Simulation summary

Compound & Symmetry & Case & Method & Result \\
\hline
BeLiAs (100) surface & P4/nmm, No. 129 & 11.3 Å film & HSE06@PBE & ionization potential 4.52 eV \\
CaF2-type cobalt disilicide (111) surface & - & 15.4 Å film & LDA & density of states within about 0.2 eV of the Fermi level 0.469 states/eV per atom \\
ZrBr4 & P2/c & - & SCAN & theoretical band gap 3.13 eV \\
Sb$_{4}$Se$_{3}$Te$_{2}$S & Pm, No. 6 & - & r²SCAN+rVV10 & theoretical band gap 0.43 eV \\